Ca6ZrO8 in Fm-3m, at 600 kelvin / r²SCAN / cubic force at classical thermal amplitudes (% of harmonic): 21 / 100 × τ_4ph⁻¹/τ_total⁻¹ for heat-carrying modes: 8 / wave-like tunneling share of κL in percent: 15
Zr3Pd4As4 in Pm, p-type carriers / HSE06 + spin-orbit coupling / peak τ-scaled power factor σS²/τ at room temperature: 1.4 ×10¹⁰ W/(m K² s) / peak τ-scaled power factor σS²/τ at 600 K: 2.7 ×10¹⁰ W/(m K² s) / peak τ-scaled power factor σS²/τ at 900 K: 3.5 ×10¹⁰ W/(m K² s)